compound  space group  case  experiment  functional  remark  E_vac − E_VBM [eV]
tetragonal Sr₂TeH₂  I4/mmm, No. 139  (100) surface, 12.3 Å thin film  -  PBEsol+D3  -  2.4
orthorhombic gallium orthotantalate  Pna2₁, No. 33  (100) surface, 8.4 Å thin film  -  HSE06 hybrid DFT  -  8.2
tetragonal MgZn₂Se₃  I4̄m2, No. 119  (100) surface, 6.1 Å thin film  -  HSE06 hybrid DFT  -  6.4
MgCdZnTe₃  -  (010)-cut slab, thickness: approx. 9 Å, indexing: ordered cell  -  r2SCAN meta-GGA  -  5.7
monoclinic Zr₂TiS₆  C2/m, No. 12  2D slab, 2-layer  -  rVV10  -  6.4
monoclinic CuSnBiTe₃  P2₁/m, No. 11  (010) surface, 8.5 Å thin film  -  r2SCAN+SOC  -  4.9
YBiO2I2  P4mm  sheet, 3 layers  -  DFT-LDA  doubtful  6.4
CuInS2  R3m  (11-20) surface, 3.9 Å film  CuInS2 (I-42d): ionisation energy = 5.05 eV  N12-SX  -  5.9
orthorhombic In₂AlNP₂  Imm2, No. 44  (010) surface, 7.9 Å thin film  -  HLE16  -  5.7
rhombohedral trimagnesium dibismuthide  R3̄c, No. 167  (0001) surface, 8.6 Å thin film  -  HSE06 hybrid DFT  -  4.5
orthorhombic AGS  Pmn2₁, No. 31  (100) surface, 3.9 Å thin film  -  r2SCAN meta-GGA  -  5.8
monoclinic BaAuSbTe₃  P2₁/m, No. 11  (010) surface, 8.9 Å thin film  -  GGA-PBEsol  -  4.4
tetragonal MgAg₂GeO₄  I4̄, No. 82  (100) surface, 12.5 Å thin film  -  TM  -  6.0
monoclinic strontium zirconium oxide  C2/c, No. 15  (110) surface, 11.1 Å thin film  -  r2SCAN meta-GGA  -  4.9
α-magnesium dichloride  R3̄m, No. 166  2D slab, 4-layer  -  HLE16  -  10.0
rhombohedral ordered Mg₀.₄Cd₀.₆S  R3̄m, No. 166  (112̄0) surface, 5.6 Å thin film  -  HISS  -  5.4